DFT results

MgZn5O6 [Pm], Cu substituting for Zn (site 3 of 5), 1 in 10; r²SCAN; lattice constant a: 5.555 Å; lattice parameter b: 3.228 Å; c-axis length: 7.884 Å; average distance from the dopant site to its 4 nearest neighbors: 1.979 Å; lattice volume change on a per-atom basis: -0.145 %
PtK2Te2 [C2/m], substitutional Cl on the Te site (Cl(Te)), substituted fraction x = 1/14; r²SCAN; lattice constant a: 8.832 Å; lattice parameter b: 10.25 Å; c-axis length: 3.999 Å; lattice volume change on a per-atom basis: -1.000 %
Mn5Si3-type Zr5Si3 [P63/mcm], Ca substituting for Zr (15-fold site), 1 in 20; r²SCAN; lattice constant a: 8.011 Å; c-axis length: 5.618 Å; average distance from the dopant site to its 15 nearest neighbors: 3.297 Å; lattice volume change on a per-atom basis: 1.329 %
ordered W0.5Mo0.5Pt [P4/mmm], substitutional Au on the Pt site (Au(Pt)), substituted fraction x = 1/16; r²SCAN; lattice constant a: 3.843 Å; c-axis length: 4.138 Å; average distance from the dopant site to its 12 nearest neighbors: 2.811 Å; lattice volume change on a per-atom basis: 0.415 %
epsilon-FeSi [P213], W substituting for Fe, 1 in 16; GGA-PBEsol; lattice constant a: 4.440 Å; average distance from the dopant site to its 13 nearest neighbors: 2.590 Å; lattice volume change on a per-atom basis: 2.545 %
Zn2SiO4-V [Imma], B substituting for Si, 1 in 4; r²SCAN; lattice constant a: 5.652 Å; lattice parameter b: 11.35 Å; c-axis length: 8.343 Å; average distance from the dopant site to its 4 nearest neighbors: 1.522 Å; lattice volume change on a per-atom basis: -3.243 %
ordered Hg0.75Zn0.25Se [I-42m], substitutional Tl on the Hg site (Tl(Hg)) (site 2 of 2), substituted fraction x = 1/12; r²SCAN; lattice constant a: 6.079 Å; c-axis length: 12.13 Å; average distance from the dopant site to its 4 nearest neighbors: 2.797 Å; lattice volume change on a per-atom basis: 1.333 %
CuRbO [I4/mmm], substitutional Ba on the Rb site (Ba(Rb)), substituted fraction x = 1/12; r²SCAN; lattice constant a: 9.465 Å; c-axis length: 5.821 Å; average distance from the dopant site to its 4 nearest neighbors: 2.665 Å; lattice volume change on a per-atom basis: -0.266 %